Calculated properties

Formula & Space group & Case & experiment & Functional & Remark & E$_{surf}$ [J m-2] \\
\hline
face-centered cubic Pt(001) & - & 7.9 Å thick film & Pt (Fm-3m): mean surface energy = 2.28 J/m² (polycrystal) & revPBE & doubtful: it includes the strain energy of another functional's geometry & 1.6 \\
B19 TiAu & Pmma & (110) surface, 3.6 Å film & - & r2SCAN & doubtful: it includes the strain energy of another functional's geometry & 1.7 \\
tetragonal ZrAgGe(001) & I4/mmm & 7.2 Å thick film & - & PBEsol & - & 1.6 \\
trigonal B$_{3}$BiAsSb(11-20) & P3m1 & 7.3 Å thick film & - & PBE & doubtful: it includes the strain energy of another functional's geometry & 0.9 \\
orthorhombic TiW$_{2}$(010) & Cmmm & 20.2 Å thick film & - & EAM (force field) & - & 1.8 \\
face-centered cubic Au(001) & - & 10.4 Å thick film & Au (Fm-3m): mean surface energy = 1.37 J/m² (in ultra high vacuum or helium) & CHGNet 0.3.0 (machine-learned potential) & - & 0.4 \\
rocksalt GeC(001) & Fm-3m & 6.5 Å thick film & - & revPBE & doubtful: it includes the strain energy of another functional's geometry & 0.5 \\
orthorhombic IrAgSi$_{2}$(100) & Pmn2$_{1}$ & 5.4 Å thick film & - & rev-vdW-DF2 & doubtful: it includes the strain energy of another functional's geometry & 1.6 \\
monoclinic MnFe$_{5}$(100) & P2/m & 4.8 Å thick film & - & MEAM (force field) & - & 2.3 \\
orthorhombic KCO$_{2}$(010) & Pbam & 5.5 Å thick film & - & PBEsol & doubtful: it includes the strain energy of another functional's geometry & 1.5 \\
orthorhombic ZrTiNbN$_{3}$(010) & Imm2 & 4.4 Å thick film & - & PET-MAD-S 1.6 (machine-learned potential) & - & 1.3 \\
tetragonal rutile VO$_{2}$(100) & - & 9.2 Å thick film & - & PBE+U & doubtful: it includes the strain energy of another functional's geometry & 0.3 \\
rhombohedral ZrC(11-20) & R3m & 6.6 Å thick film & ZrC (Fm-3m): mean surface energy = 0.9 J/m² & PET-MAD-S 1.6 (machine-learned potential) & - & 2.4 \\
monoclinic AgAlSSe(010) & Cc & 4.1 Å thick film & - & PBE & - & 0.3 \\
HfTi5N6 & C2/m & (100) surface, 13.6 Å film & - & optB88-vdW & doubtful: it includes the strain energy of another functional's geometry & 3.1 \\
(010)-oriented ordered In$_{0.5}$Al$_{0.5}$GaS$_{3}$ surface & No. 8 & 7.4 Å film & - & PW91 & doubtful: it includes the strain energy of another functional's geometry & 0.4 \\
trigonal Zn$_{2}$SSe(11-20) & P3m1 & 7.9 Å thick film & - & Stillinger-Weber (force field) & - & 1.0 \\
orthorhombic Al$_{5}$P$_{3}$As$_{2}$(100) & Imm2 & 5.9 Å thick film & - & r2SCAN & doubtful: it includes the strain energy of another functional's geometry & 1.0 \\
B2 NiAl & Pm-3m & (110) surface, 16.4 Å film & - & PBE & - & 1.6 \\
rhombohedral Al$_{4}$P$_{2}$AsSb(11-20) & R3m & 6.0 Å thick film & - & PBE+D3(BJ) & doubtful: it includes the strain energy of another functional's geometry & 0.9 \\
monoclinic Ti$_{6}$CN$_{5}$(010) & C2/m & 13.6 Å thick film & - & PBE & - & 2.6 \\
Zn3SSeTe & Cm & (010) surface, 4.1 Å film & - & LDA & doubtful: it includes the strain energy of another functional's geometry & 0.5 \\
In5P3Sb2 & Imm2 & (100) surface, 4.3 Å film & - & r2SCAN & - & 0.5 \\
Ca2Ge2Se3Te3 & Cm & (010) surface, 7.2 Å film & - & PBEsol & - & 0.3 \\